DFT results

compound  symmetry  system  functional  remark  result
NiSi  Pnma  Mg randomly substituted for Si, 3.1 defects per 100 lattice sites, i.e. 6% of the Si sublattice  DFT-PBEsol  -  mass per unit volume 6.01 g/cm3; volume dilatation referred to a perfect lattice of as many sites (uncertain by no less than 0.5 percentage points) 1.0 %
Hf0.5Zr0.5O2 (polar orthorhombic Pca2₁) doped with Mg on 3.12% of the cation sublattice and charge-balanced by vacancies on 1.56% of O sites  -  in-plane lattice fixed to the polar phase's (001) plane at +1% biaxial strain, most stable orientation of this phase, one Zr16Hf15MgO63 special quasirandom structure  DFT (LDA)  not checked against measurements  total energy difference with respect to the Pca2_1 ferroelectric film -5.3 meV per formula unit
B in place of Si at the coincident-lattice interface between the Si-terminated (111) face of NiSi2 and the O-terminated (0001) face of α-quartz SiO2  -  0.88 nm² of interface per solute atom, surface cell ratio 7:4, relative rotation 19.1°, residual SiO2 strain 2.4% / 2.4%  DFT-PBEsol  not checked against measurements; an idealized interface, with no sites tried inside the SiO2; the partner has distorted  energy of the solute at its most stable segregation site minus that on a substitutional site in bulk NiSi2 -1.14 eV
N on Si's site with added H near the interface of pseudomorphic Si0.75Ge0.25 on Si(001)  -  3.1 angstroms inside the Si0.75Ge0.25 from interface 1  DFT-r2SCAN  one site in one model; not checked against measurements  binding energy of H relative to a free H atom (positive if bound), charge state 0 before and after binding 2.96 eV; binding energy with respect to free atomic hydrogen (positive if favorable) for a Fermi level at the Si0.75Ge0.25 valence band edge 2.96 eV; E_bind(H) (isolated-atom reference, exothermic positive, E_F at midgap of Si0.75Ge0.25) 2.96 eV; energy released on binding a free H atom with the Fermi level at the bottom of the Si0.75Ge0.25 conduction band 2.77 eV
dissociation of adsorbed CH3CH2I into C2H5* and I* on Ir(111) bearing 1.9 hexafluoroacetylacetonate per nm²  -  1.61 nm² cell, hfac: hexafluoroacetylacetonate  RPBE//rev-vdW-DF2  further bonds break past the saddle  E_TS − E(separately adsorbed products) 1.30 eV
wurtzite GaN  P63mc  Ca on Ga's site next to Si on Ga's site, net spin 1 μB at charge +1 and 0 μB at charge 0  HISS  such values missed their lab check  vertical PL energy, conduction band electron captured by the defect at q = +1 2.72 eV; vertical absorption energy for exciting a valence band electron to the defect at charge +1 1.34 eV
hydroxylated tetragonal SrTiO3(001) (SrO termination, reconstructed) with Sr-Sr bridging OH and lattice OH, after replacing 0.8 OH per nm² with Cl  -  reaction OH(surface) + HCl(g) → Cl(surface) + H2O(g), cell area 1.21 nm²  r2SCAN+rVV10  not checked against measurements  mean energy of reaction for building up this coverage from zero -1.13 eV
AsH3 adsorbed on bare Al(111)  -  coverage 0.91 per nm², intact  RPBE  the same calculation in r2SCAN+rVV10 missed its lab check; the program warned about an electronic state  adsorption energy, negative when adsorption is favourable -0.03 eV